DFT results

[DFT-r2SCAN] monoclinic CrFeSb4(110) (P2/m, monoclinic), 8.3 Å thick film: work function = 4.56 eV